Relaxed structures from a DFT study of C on Si's site at the Si core of the basal 30° Shockley partial in SiC (P63mc)

They can include metastable forms and reference structures, such as a clean host or a free molecule. Learned potentials proposed many of the starting structures, and made any amorphous part.

The defect in the dipole's cell (C449Si447, charge +2), relaxed in r2SCAN:
896
Lattice="19.1785 -20.1684 -0.681 18.2296 20.1684 0.7312 0 0 12.3107" pbc="T T T"
C 20.74 -0.308 0.031
Si 11.87 0.264 0.048
Si 17.152 0.312 0.038
Si 20.831 -2.198 0.143
C 15.403 -0.33 0.091
C 17.263 -17.957 0.188
Si 20.833 -17.332 0.193
C 20.884 -15.442 0.247
C 20.904 -5.348 0.248
Si 19.11 -4.727 0.233
C 19.067 -2.83 0.164
C 24.45 -2.791 0.19
Si 15.496 -2.219 0.196
Si 26.226 -2.166 0.219
C 15.549 -15.435 0.282
Si 19.114 -14.807 0.257
C 19.139 -12.913 0.289
C 24.5 -12.926 0.314
Si 15.586 -12.286 0.324
Si 20.926 -12.289 0.291
C 15.591 -10.405 0.325
C 20.933 -10.396 0.303
Si 17.37 -9.771 0.302
Si 22.715 -9.762 0.325
C 17.363 -7.878 0.286
C 22.709 -7.856 0.321
Si 15.583 -7.261 0.3
Si 20.921 -7.242 0.287
C 15.565 -5.376 0.274
Si 13.784 -4.756 0.313
Si 24.477 -4.699 0.28
C 13.747 -2.863 0.278
Si 10.25 -2.319 0.338
C 13.804 -12.907 0.364
C 10.255 -10.4 0.429
C 26.287 -10.403 0.384
Si 12.035 -9.777 0.376
Si 28.07 -9.772 0.45
C 12.032 -7.897 0.357
Si 10.252 -7.286 0.418
Si 26.284 -7.221 0.39
C 10.249 -5.416 0.422
C 26.281 -5.304 0.357
C 28.066 -7.855 0.474
Si 8.478 -4.785 0.496
Si 29.881 -4.693 0.543
C 8.486 -2.908 0.535
C 31.659 -5.339 0.592
C 29.903 -2.766 0.605
Si 4.995 -2.222 0.649
Si 8.665 0.247 0.592
C 3.215 -2.845 0.663
Si 31.726 -2.193 0.686
C 5.068 -0.328 0.747
C 31.791 -0.293 0.844
Si 3.32 0.312 0.775
Si 35.409 0.322 0.833
Si 30.064 0.395 0.906
C 3.421 2.202 0.871
Si 7.049 2.786 0.937
C 8.846 2.114 0.989
C 30.206 2.249 1.017
Si 33.741 2.849 0.956
C 7.088 4.684 0.995
Si 5.302 5.337 0.963
Si 7.111 7.858 1.04
Si 10.698 5.295 1.122
Si 32.021 5.378 1.067
C 10.69 7.211 1.123
Si 28.488 2.892 1.162
C 28.464 4.753 1.183
C 26.708 7.28 1.237
Si 12.472 7.852 1.206
Si 28.483 7.9 1.176
C 12.463 9.755 1.215
Si 24.924 10.398 1.23
C 24.927 12.277 1.224
Si 12.467 12.925 1.245
C 25.007 2.27 1.321
C 12.498 4.683 1.26
C 23.186 4.753 1.328
Si 16.076 5.35 1.33
Si 21.401 5.377 1.348
Si 26.703 5.407 1.25
C 16.052 7.247 1.285
C 21.385 7.265 1.313
Si 17.826 7.878 1.306
Si 23.153 7.895 1.289
C 17.816 9.767 1.293
C 23.149 9.772 1.269
Si 14.246 10.391 1.261
Si 19.594 10.401 1.293
C 14.247 12.296 1.279
C 19.6 12.293 1.3
Si 17.824 12.916 1.307
Si 23.156 12.909 1.27
C 17.847 14.806 1.337
C 23.171 14.79 1.3
Si 16.076 15.438 1.334
Si 21.407 15.431 1.336
C 14.344 2.189 1.425
C 19.713 2.217 1.435
Si 12.525 2.785 1.355
Si 17.919 2.838 1.432
Si 23.216 2.877 1.383
C 17.868 4.726 1.362
C 16.121 17.335 1.395
Si 17.916 17.963 1.413
Si 19.818 0.323 1.546
Si 25.15 0.414 1.471
C 17.988 19.859 1.492
C 18.073 -0.32 1.581
C 23.427 -0.284 1.561
Si 14.456 0.298 1.603
C 19.925 -17.959 1.717
Si 18.166 -17.327 1.735
C 16.402 -2.845 1.735
C 21.756 -2.81 1.703
Si 18.158 -2.209 1.69
Si 23.528 -2.175 1.702
C 12.667 -0.353 1.696
C 18.212 -15.439 1.79
Si 16.448 -14.802 1.821
Si 21.792 -14.815 1.796
C 21.817 -12.915 1.828
Si 18.253 -12.288 1.833
C 18.26 -10.4 1.84
Si 20.04 -9.766 1.839
C 14.694 -7.883 1.848
C 20.033 -7.869 1.826
Si 18.249 -7.251 1.818
C 18.231 -5.362 1.783
C 23.592 -5.321 1.826
Si 16.444 -4.739 1.794
Si 21.79 -4.712 1.78
C 27.177 -2.746 1.82
Si 12.831 -2.235 1.809
C 16.469 -12.913 1.853
Si 12.921 -12.279 1.912
Si 23.606 -12.295 1.85
C 12.924 -10.405 1.906
C 23.61 -10.395 1.869
Si 14.701 -9.772 1.867
Si 25.393 -9.763 1.914
C 25.389 -7.847 1.921
Si 12.913 -7.267 1.884
Si 23.601 -7.227 1.865
C 12.895 -5.381 1.868
Si 11.114 -4.759 1.944
Si 27.182 -4.676 1.906
Si 9.363 -9.777 1.976
C 9.361 -7.903 1.963
Si 7.588 -7.277 2.023
Si 28.964 -7.229 2.031
C 7.596 -5.403 2.045
C 28.967 -5.314 2.045
C 11.069 -2.834 1.952
Si 5.837 -4.75 2.105
Si 7.664 -2.26 2.117
Si 28.952 -2.129 2.129
Si 32.575 -4.719 2.152
C 5.873 -2.857 2.162
C 32.614 -2.818 2.215
Si 2.344 -2.209 2.213
C 7.824 -0.368 2.195
Si 34.42 -2.201 2.257
C 2.411 -0.314 2.291
Si 0.66 0.319 2.312
Si 6.022 0.286 2.276
C 34.488 -0.304 2.354
C 28.886 -0.153 2.404
Si 32.733 0.337 2.387
C 6.122 2.174 2.444
Si 4.342 2.819 2.428
C 32.835 2.221 2.488
C 4.392 4.713 2.486
Si 9.78 2.725 2.62
Si 31.1 2.874 2.561
C 9.791 4.645 2.625
C 31.12 4.748 2.61
Si 8 5.307 2.559
C 8.007 7.221 2.584
C 27.587 0.578 2.723
C 27.578 2.086 2.703
Si 29.364 5.4 2.693
C 29.37 7.274 2.702
Si 9.792 7.847 2.652
C 9.786 9.756 2.679
Si 11.568 10.391 2.744
C 25.842 4.753 2.808
Si 13.395 5.328 2.8
C 13.375 7.231 2.76
C 24.048 7.269 2.825
Si 15.153 7.867 2.811
Si 20.491 7.887 2.849
Si 25.816 7.901 2.78
C 15.141 9.762 2.806
C 20.484 9.771 2.831
C 25.815 9.77 2.76
Si 16.922 10.396 2.829
Si 22.259 10.403 2.811
C 11.566 12.304 2.769
C 16.927 12.294 2.841
C 22.265 12.289 2.812
Si 15.148 12.916 2.828
Si 20.492 12.915 2.839
C 11.608 2.135 2.897
C 22.365 2.234 2.94
Si 25.839 2.883 2.856
C 15.193 4.713 2.869
C 20.53 4.737 2.899
Si 18.743 5.363 2.894
Si 24.054 5.387 2.853
C 18.721 7.256 2.852
C 15.169 14.812 2.857
C 20.512 14.802 2.869
Si 18.745 15.436 2.885
C 18.788 17.33 2.941
C 26.294 -0.144 3.037
C 17.043 2.206 2.98
Si 15.24 2.824 2.953
Si 20.576 2.852 2.96
C 15.412 -0.334 3.135
C 20.726 -0.308 3.1
Si 17.157 0.311 3.094
Si 22.469 0.344 3.061
C 19.064 -2.83 3.242
Si 20.827 -2.196 3.219
C 17.261 -17.956 3.262
Si 20.834 -17.333 3.268
C 20.885 -15.442 3.324
Si 19.114 -14.807 3.334
C 15.566 -5.376 3.347
C 20.903 -5.348 3.323
Si 19.109 -4.727 3.31
C 13.748 -2.868 3.334
C 24.487 -2.746 3.274
Si 15.496 -2.223 3.26
Si 26.288 -2.104 3.31
Si 11.794 0.254 3.297
C 15.548 -15.434 3.358
C 13.804 -12.906 3.439
C 19.14 -12.913 3.367
C 24.498 -12.923 3.391
Si 15.586 -12.286 3.399
Si 20.926 -12.289 3.368
C 15.591 -10.404 3.399
C 20.932 -10.396 3.38
Si 17.37 -9.771 3.379
Si 22.714 -9.763 3.402
C 12.033 -7.896 3.434
C 17.363 -7.878 3.361
C 22.708 -7.858 3.397
Si 15.583 -7.261 3.377
Si 20.92 -7.242 3.363
C 26.286 -5.302 3.44
Si 13.785 -4.758 3.385
Si 24.494 -4.678 3.361
C 10.255 -10.398 3.505
C 26.288 -10.403 3.462
Si 12.035 -9.776 3.452
Si 28.071 -9.771 3.527
Si 10.252 -7.288 3.486
Si 26.285 -7.219 3.471
C 10.248 -5.418 3.493
C 28.067 -7.854 3.552
Si 8.476 -4.791 3.585
Si 29.882 -4.685 3.608
C 8.474 -2.918 3.646
Si 10.23 -2.317 3.599
C 31.659 -5.336 3.666
C 3.215 -2.844 3.735
C 29.901 -2.755 3.658
Si 4.997 -2.222 3.718
Si 31.723 -2.184 3.751
C 5.077 -0.327 3.791
Si 3.324 0.312 3.832
Si 8.593 0.261 3.841
C 31.779 -0.283 3.888
Si 35.408 0.324 3.903
C 3.423 2.201 3.946
Si 30.034 0.395 3.996
Si 7.035 2.801 4.022
Si 33.739 2.851 4.031
Si 5.299 5.342 4.042
C 8.811 2.137 4.086
C 30.183 2.251 4.093
C 7.081 4.694 4.075
Si 32.02 5.379 4.143
Si 7.111 7.858 4.118
C 10.219 -0.507 4.161
Si 28.459 2.896 4.24
C 28.464 4.761 4.227
Si 10.699 5.295 4.197
C 10.69 7.212 4.2
Si 28.482 7.902 4.248
C 12.504 4.688 4.33
Si 26.702 5.411 4.326
C 26.706 7.284 4.312
Si 12.472 7.851 4.283
C 12.463 9.755 4.292
C 23.149 9.773 4.344
Si 14.246 10.391 4.338
Si 24.925 10.399 4.306
C 24.928 12.279 4.3
Si 12.467 12.927 4.322
Si 23.156 12.909 4.345
C 24.989 2.267 4.415
Si 12.538 2.795 4.427
C 17.866 4.725 4.44
C 23.182 4.754 4.408
Si 16.075 5.349 4.408
Si 21.4 5.378 4.425
C 16.052 7.246 4.362
C 21.384 7.265 4.39
Si 17.825 7.878 4.384
Si 23.152 7.896 4.365
C 17.816 9.767 4.37
Si 19.594 10.401 4.371
C 14.247 12.297 4.357
C 19.6 12.293 4.377
Si 17.824 12.916 4.385
C 17.846 14.806 4.414
C 23.171 14.791 4.373
Si 16.076 15.439 4.41
Si 21.407 15.431 4.411
Si 25.135 0.399 4.532
C 14.361 2.19 4.497
C 19.711 2.216 4.513
Si 17.916 2.836 4.51
Si 23.211 2.875 4.463
C 16.121 17.336 4.467
Si 17.916 17.964 4.489
C 23.4 -0.281 4.593
Si 19.809 0.322 4.621
C 17.986 19.86 4.567
C 18.055 -0.319 4.66
Si 14.541 0.297 4.666
C 19.927 -17.96 4.793
Si 18.165 -17.328 4.81
C 16.391 -2.842 4.813
C 21.751 -2.813 4.774
Si 18.151 -2.209 4.767
Si 23.519 -2.17 4.773
C 12.852 -0.368 4.753
C 18.212 -15.44 4.867
Si 16.447 -14.802 4.898
Si 21.788 -14.811 4.874
C 16.468 -12.912 4.93
C 21.816 -12.913 4.906
Si 18.252 -12.288 4.911
Si 23.606 -12.295 4.929
C 18.259 -10.4 4.917
C 23.61 -10.395 4.947
Si 14.706 -9.777 4.944
Si 20.039 -9.767 4.916
C 14.705 -7.895 4.925
C 20.032 -7.869 4.903
Si 18.247 -7.251 4.895
Si 23.6 -7.229 4.937
C 12.929 -5.42 4.945
C 18.227 -5.362 4.86
C 23.591 -5.324 4.893
Si 16.439 -4.737 4.872
Si 21.79 -4.714 4.854
C 27.208 -2.732 4.911
Si 12.876 -2.262 4.883
Si 12.921 -12.276 4.988
C 12.925 -10.402 4.984
Si 25.393 -9.763 4.992
C 9.364 -7.895 5.041
C 25.389 -7.847 4.998
Si 12.93 -7.287 4.961
Si 11.154 -4.838 5.019
Si 27.192 -4.667 4.986
C 11.17 -3.01 5.021
Si 9.365 -9.772 5.053
Si 7.587 -7.278 5.102
Si 28.967 -7.226 5.106
C 7.589 -5.407 5.125
C 28.976 -5.311 5.12
Si 5.827 -4.756 5.183
Si 32.576 -4.72 5.226
C 5.841 -2.871 5.242
Si 7.601 -2.252 5.199
Si 29.021 -2.148 5.22
C 32.617 -2.817 5.283
Si 2.35 -2.209 5.29
Si 34.422 -2.201 5.329
C 7.613 -0.359 5.296
C 2.429 -0.313 5.366
C 34.495 -0.303 5.419
Si 0.667 0.318 5.386
Si 5.926 0.302 5.367
Si 32.743 0.337 5.449
C 29.146 -0.255 5.505
C 6.098 2.188 5.524
Si 4.331 2.831 5.508
C 32.832 2.222 5.558
Si 31.093 2.875 5.637
C 4.386 4.72 5.564
Si 8.002 5.308 5.636
Si 9.799 2.738 5.687
C 9.797 4.652 5.702
C 31.119 4.751 5.684
C 8.008 7.222 5.662
Si 9.793 7.846 5.73
C 27.579 2.362 5.785
Si 29.365 5.408 5.758
C 13.374 7.229 5.839
C 29.37 7.281 5.771
C 9.787 9.756 5.756
C 25.816 9.776 5.837
Si 11.569 10.391 5.821
C 11.568 12.303 5.846
C 10.245 -0.516 5.901
Si 25.829 2.939 5.92
C 25.819 4.797 5.887
Si 13.393 5.325 5.881
Si 24.045 5.406 5.931
C 18.721 7.256 5.929
C 24.041 7.283 5.903
Si 15.152 7.866 5.889
Si 20.491 7.887 5.926
Si 25.814 7.906 5.857
C 15.141 9.761 5.883
C 20.485 9.771 5.909
Si 16.923 10.395 5.906
Si 22.26 10.404 5.888
C 16.927 12.293 5.918
C 22.266 12.291 5.889
Si 15.149 12.916 5.905
Si 20.493 12.916 5.916
C 15.17 14.812 5.933
C 20.514 14.803 5.946
C 11.639 2.153 5.957
C 22.363 2.232 6.02
Si 15.237 2.823 6.034
Si 20.576 2.85 6.038
C 15.191 4.713 5.95
C 20.53 4.736 5.976
Si 18.744 5.363 5.971
Si 18.746 15.437 5.962
C 18.79 17.332 6.017
C 25.963 -0.288 6.072
Si 22.471 0.342 6.127
Si 27.59 0.551 6.142
C 17.041 2.206 6.062
C 15.404 -0.33 6.246
C 20.727 -0.311 6.172
Si 11.871 0.264 6.204
Si 17.153 0.312 6.191
C 17.26 -17.957 6.337
Si 20.832 -17.333 6.347
C 19.063 -2.832 6.317
C 24.441 -2.798 6.349
Si 20.826 -2.2 6.293
C 15.546 -15.435 6.434
C 20.883 -15.442 6.402
Si 19.112 -14.808 6.412
C 19.139 -12.913 6.445
Si 20.925 -12.289 6.446
C 17.363 -7.878 6.441
Si 20.92 -7.244 6.44
C 15.565 -5.376 6.428
C 20.903 -5.35 6.399
Si 19.109 -4.728 6.386
Si 24.476 -4.699 6.438
C 13.747 -2.863 6.432
Si 15.496 -2.219 6.351
Si 26.212 -2.15 6.367
C 13.801 -12.904 6.517
C 24.501 -12.926 6.469
Si 15.584 -12.286 6.478
C 15.591 -10.404 6.48
C 20.932 -10.396 6.458
C 26.288 -10.403 6.539
Si 12.036 -9.775 6.531
Si 17.37 -9.771 6.457
Si 22.714 -9.763 6.479
C 12.033 -7.895 6.512
C 22.709 -7.857 6.472
Si 15.583 -7.26 6.455
Si 26.286 -7.217 6.547
C 26.283 -5.299 6.515
Si 13.784 -4.756 6.468
Si 10.25 -2.319 6.493
C 10.257 -10.397 6.582
Si 28.071 -9.771 6.604
C 28.068 -7.853 6.628
Si 10.253 -7.286 6.574
C 10.249 -5.416 6.578
C 31.67 -5.347 6.745
Si 8.478 -4.786 6.652
Si 29.896 -4.702 6.691
C 8.486 -2.908 6.691
C 29.937 -2.798 6.747
Si 8.665 0.247 6.747
C 3.214 -2.844 6.818
Si 4.995 -2.222 6.804
Si 31.751 -2.193 6.834
C 5.067 -0.328 6.902
Si 3.318 0.312 6.93
C 31.872 -0.296 6.978
Si 30.147 0.349 7.05
Si 35.409 0.322 6.979
C 3.42 2.202 7.026
C 8.846 2.114 7.145
Si 7.049 2.786 7.093
Si 33.738 2.849 7.106
Si 5.302 5.337 7.119
C 30.197 2.244 7.172
C 7.088 4.684 7.151
Si 32.017 5.38 7.22
Si 7.112 7.858 7.195
Si 28.482 2.977 7.299
C 28.485 4.823 7.318
Si 10.698 5.295 7.278
C 10.69 7.212 7.279
Si 28.485 7.903 7.327
C 12.499 4.683 7.415
Si 26.706 5.427 7.401
C 16.052 7.247 7.44
C 26.706 7.296 7.391
Si 12.472 7.851 7.361
Si 23.15 7.901 7.444
C 12.463 9.755 7.37
C 17.816 9.766 7.448
C 23.148 9.776 7.423
Si 14.247 10.389 7.416
Si 19.594 10.401 7.449
Si 24.924 10.4 7.385
C 14.251 12.293 7.435
C 24.927 12.279 7.379
Si 12.472 12.921 7.399
Si 23.156 12.909 7.425
C 25.001 2.253 7.485
Si 12.525 2.785 7.511
Si 23.22 2.871 7.539
C 17.868 4.726 7.518
C 23.182 4.753 7.485
Si 16.076 5.35 7.485
Si 21.4 5.377 7.504
C 21.383 7.265 7.468
Si 17.826 7.878 7.461
C 19.6 12.293 7.455
Si 17.824 12.916 7.462
C 17.847 14.807 7.491
C 23.171 14.791 7.455
Si 16.076 15.439 7.487
Si 21.406 15.431 7.491
C 16.12 17.337 7.544
Si 25.076 0.36 7.614
C 14.345 2.189 7.581
C 19.713 2.216 7.592
Si 17.919 2.838 7.588
Si 17.915 17.964 7.565
C 17.987 19.86 7.64
C 18.074 -0.322 7.737
C 23.357 -0.297 7.7
Si 19.819 0.322 7.699
Si 18.157 -2.21 7.845
Si 14.458 0.298 7.759
C 19.923 -17.96 7.871
Si 18.163 -17.329 7.889
C 18.21 -15.441 7.945
C 18.23 -5.363 7.938
Si 16.444 -4.739 7.949
Si 21.784 -4.72 7.934
C 16.402 -2.846 7.89
C 21.738 -2.822 7.856
Si 23.504 -2.187 7.852
C 12.669 -0.353 7.852
Si 16.445 -14.804 7.975
Si 21.791 -14.815 7.951
C 16.467 -12.914 8.008
C 21.817 -12.916 7.983
Si 18.251 -12.289 7.989
Si 23.606 -12.295 8.005
C 18.259 -10.401 7.995
C 23.609 -10.395 8.024
Si 14.703 -9.77 8.022
Si 20.039 -9.767 7.994
C 14.695 -7.882 8.003
C 20.033 -7.87 7.981
Si 12.914 -7.266 8.04
Si 18.249 -7.252 7.973
Si 23.598 -7.234 8.017
C 12.896 -5.381 8.024
C 23.585 -5.334 7.977
C 27.208 -2.72 7.977
Si 12.832 -2.235 7.964
Si 12.923 -12.273 8.069
C 12.927 -10.4 8.062
Si 9.364 -9.777 8.132
Si 25.393 -9.764 8.069
C 9.362 -7.903 8.118
C 25.389 -7.848 8.075
Si 11.114 -4.759 8.1
Si 27.192 -4.664 8.059
C 11.069 -2.834 8.107
Si 7.588 -7.277 8.178
Si 28.966 -7.23 8.185
C 7.596 -5.403 8.201
C 28.975 -5.318 8.199
Si 5.836 -4.751 8.26
Si 32.581 -4.726 8.307
C 5.873 -2.857 8.318
Si 7.664 -2.26 8.272
Si 29.051 -2.168 8.285
C 32.627 -2.824 8.371
Si 2.342 -2.209 8.368
Si 34.429 -2.202 8.413
C 7.823 -0.368 8.351
C 2.408 -0.314 8.446
Si 6.021 0.286 8.431
C 34.516 -0.306 8.51
Si 0.656 0.318 8.467
Si 32.771 0.331 8.539
Si 27.644 0.552 8.515
C 29.277 -0.293 8.589
C 6.122 2.174 8.599
C 32.844 2.219 8.641
Si 4.341 2.819 8.583
C 4.392 4.713 8.642
Si 31.103 2.87 8.707
Si 8 5.307 8.714
C 8.007 7.221 8.739
Si 9.78 2.725 8.775
C 9.791 4.645 8.781
C 31.123 4.751 8.765
Si 29.373 5.423 8.846
Si 9.792 7.847 8.807
C 9.786 9.756 8.833
C 27.622 2.37 8.865
C 13.375 7.231 8.916
C 29.374 7.292 8.86
Si 25.814 7.907 8.936
C 25.815 9.775 8.916
Si 11.569 10.39 8.899
C 11.569 12.302 8.924
Si 25.852 2.929 8.986
C 15.193 4.713 9.025
C 25.827 4.792 8.959
Si 13.395 5.328 8.956
Si 18.743 5.363 9.049
Si 24.05 5.403 9.005
C 18.721 7.256 9.008
C 24.042 7.282 8.98
Si 15.153 7.866 8.966
Si 20.491 7.887 9.004
C 15.142 9.76 8.961
C 20.484 9.771 8.987
Si 16.923 10.395 8.984
Si 22.259 10.404 8.967
C 16.929 12.292 8.996
C 22.265 12.29 8.967
Si 15.151 12.914 8.983
Si 20.492 12.916 8.994
C 15.174 14.809 9.012
C 20.512 14.802 9.024
Si 18.744 15.436 9.04
C 11.609 2.134 9.053
C 17.044 2.205 9.136
C 22.364 2.23 9.098
Si 15.241 2.823 9.109
Si 20.577 2.85 9.116
C 20.53 4.736 9.055
C 18.785 17.331 9.096
C 26.072 -0.247 9.186
Si 22.458 0.339 9.218
C 15.414 -0.335 9.291
C 20.719 -0.312 9.264
Si 17.159 0.311 9.251
C 17.263 -17.959 9.42
Si 20.833 -17.334 9.423
C 19.06 -2.833 9.399
C 24.454 -2.788 9.423
Si 15.497 -2.223 9.417
Si 20.821 -2.201 9.375
Si 26.236 -2.135 9.444
C 15.547 -15.436 9.515
C 20.884 -15.443 9.479
Si 19.112 -14.809 9.489
C 19.139 -12.914 9.522
C 24.498 -12.923 9.546
Si 20.925 -12.29 9.523
C 20.931 -10.397 9.536
Si 17.37 -9.771 9.535
C 17.364 -7.878 9.517
Si 15.584 -7.261 9.533
Si 20.919 -7.245 9.519
C 15.567 -5.376 9.504
C 20.901 -5.352 9.48
Si 13.785 -4.758 9.541
Si 19.107 -4.729 9.466
Si 24.48 -4.696 9.512
C 13.748 -2.868 9.49
Si 11.794 0.254 9.452
C 13.802 -12.906 9.597
Si 15.585 -12.286 9.555
C 15.591 -10.405 9.555
C 26.288 -10.403 9.617
Si 12.036 -9.775 9.608
Si 22.714 -9.765 9.557
C 12.033 -7.896 9.59
C 22.707 -7.861 9.552
Si 10.253 -7.288 9.642
Si 26.285 -7.219 9.623
C 10.248 -5.418 9.648
C 26.284 -5.301 9.589
C 10.257 -10.397 9.664
Si 28.071 -9.772 9.682
C 28.067 -7.854 9.707
Si 8.476 -4.791 9.74
C 31.67 -5.35 9.824
Si 29.895 -4.711 9.771
C 8.474 -2.919 9.801
C 29.935 -2.808 9.831
Si 10.23 -2.317 9.754
C 3.214 -2.844 9.89
Si 4.996 -2.222 9.873
Si 31.751 -2.195 9.916
C 5.076 -0.327 9.946
Si 3.323 0.311 9.987
Si 8.593 0.261 9.996
C 31.869 -0.297 10.07
Si 35.411 0.321 10.068
Si 30.146 0.36 10.108
C 3.422 2.201 10.101
C 8.811 2.137 10.241
Si 7.035 2.801 10.177
Si 33.741 2.847 10.187
C 7.081 4.694 10.23
Si 5.299 5.342 10.197
C 10.219 -0.507 10.315
C 30.215 2.24 10.253
Si 32.019 5.379 10.298
Si 7.111 7.857 10.273
Si 28.503 2.945 10.364
C 28.484 4.799 10.404
Si 10.699 5.295 10.352
C 10.69 7.212 10.355
Si 12.472 7.851 10.438
Si 28.485 7.903 10.411
C 12.464 9.754 10.448
C 12.504 4.688 10.486
Si 26.709 5.421 10.476
C 16.052 7.246 10.518
C 21.384 7.266 10.546
C 26.708 7.291 10.468
Si 17.826 7.877 10.539
Si 23.151 7.9 10.52
C 17.816 9.766 10.526
C 23.149 9.775 10.501
Si 14.247 10.389 10.494
Si 19.594 10.4 10.527
Si 24.925 10.4 10.463
C 14.251 12.292 10.512
C 19.6 12.293 10.533
C 24.928 12.279 10.457
Si 12.472 12.919 10.477
Si 17.824 12.915 10.54
Si 23.156 12.909 10.501
C 23.171 14.791 10.529
C 25.006 2.266 10.557
Si 12.538 2.795 10.582
Si 23.22 2.875 10.612
C 17.867 4.725 10.596
C 23.184 4.755 10.561
Si 16.075 5.348 10.564
Si 21.401 5.377 10.58
C 17.847 14.806 10.57
Si 16.077 15.438 10.568
Si 21.407 15.431 10.566
C 16.121 17.335 10.629
Si 17.916 17.963 10.647
Si 25.113 0.388 10.672
C 14.361 2.19 10.653
C 19.712 2.215 10.671
Si 17.917 2.836 10.667
C 17.988 19.859 10.729
C 18.058 -0.319 10.82
C 23.395 -0.292 10.776
Si 14.541 0.297 10.821
Si 19.812 0.322 10.784
C 19.928 -17.961 10.95
C 21.746 -2.818 10.932
Si 18.151 -2.209 10.925
Si 23.514 -2.185 10.926
C 12.852 -0.368 10.908
Si 18.166 -17.329 10.968
C 18.212 -15.44 11.024
Si 21.788 -14.811 11.029
C 18.227 -5.362 11.017
Si 16.439 -4.737 11.029
Si 21.787 -4.718 11.011
C 16.392 -2.842 10.97
Si 12.877 -2.262 11.038
Si 16.447 -14.803 11.054
C 16.468 -12.913 11.086
C 21.815 -12.913 11.061
Si 12.921 -12.279 11.148
Si 18.252 -12.288 11.066
Si 23.605 -12.295 11.084
C 12.925 -10.404 11.14
C 18.259 -10.401 11.073
C 23.609 -10.395 11.103
Si 14.706 -9.778 11.1
Si 20.039 -9.767 11.072
Si 25.393 -9.764 11.146
C 14.705 -7.896 11.081
C 20.032 -7.869 11.06
Si 12.93 -7.287 11.117
Si 18.247 -7.252 11.052
Si 23.599 -7.233 11.094
C 12.929 -5.42 11.101
C 23.587 -5.332 11.052
Si 27.187 -4.673 11.136
C 27.196 -2.733 11.057
Si 9.364 -9.773 11.21
C 9.364 -7.895 11.197
C 25.389 -7.848 11.152
Si 11.155 -4.838 11.174
C 11.17 -3.01 11.176
Si 7.587 -7.278 11.258
Si 28.965 -7.23 11.265
C 7.589 -5.407 11.281
C 28.972 -5.316 11.28
Si 5.827 -4.756 11.338
Si 29.02 -2.181 11.347
Si 32.577 -4.724 11.387
C 5.84 -2.871 11.397
Si 7.601 -2.252 11.354
Si 2.35 -2.209 11.446
C 32.618 -2.822 11.456
Si 34.423 -2.203 11.496
C 7.612 -0.359 11.45
C 2.429 -0.314 11.523
Si 0.668 0.317 11.546
Si 5.926 0.302 11.522
C 29.168 -0.274 11.595
C 34.499 -0.307 11.6
Si 32.749 0.332 11.625
C 6.098 2.188 11.679
C 32.843 2.217 11.725
Si 4.331 2.831 11.663
C 4.386 4.72 11.72
Si 9.799 2.738 11.842
Si 31.109 2.872 11.782
C 31.123 4.747 11.846
Si 8.002 5.308 11.791
C 8.007 7.221 11.817
Si 27.607 0.535 11.899
C 27.599 2.328 11.93
C 9.797 4.652 11.857
Si 29.367 5.399 11.93
C 29.37 7.274 11.944
Si 9.793 7.846 11.885
C 9.786 9.755 11.911
C 25.827 4.791 12.036
Si 13.393 5.325 12.037
C 13.374 7.229 11.995
Si 15.152 7.865 12.045
Si 25.816 7.903 12.014
C 15.141 9.76 12.04
C 25.816 9.774 11.994
Si 11.568 10.39 11.977
Si 22.26 10.403 12.045
C 11.567 12.302 12.002
C 22.266 12.291 12.045
C 10.245 -0.516 12.056
C 11.639 2.153 12.112
Si 25.832 2.938 12.064
C 15.191 4.713 12.106
C 20.532 4.736 12.132
Si 18.745 5.362 12.127
Si 24.048 5.403 12.082
C 18.722 7.256 12.085
C 24.044 7.28 12.057
Si 20.492 7.887 12.082
C 20.485 9.771 12.064
Si 16.923 10.395 12.062
C 16.927 12.293 12.074
Si 15.149 12.915 12.061
Si 20.493 12.916 12.072
C 15.171 14.81 12.091
C 20.514 14.803 12.102
Si 18.747 15.436 12.118
C 17.041 2.206 12.218
C 22.372 2.231 12.174
Si 15.237 2.823 12.189
Si 20.579 2.85 12.194
C 18.791 17.332 12.175
C 26.055 -0.268 12.289
Si 22.487 0.344 12.297
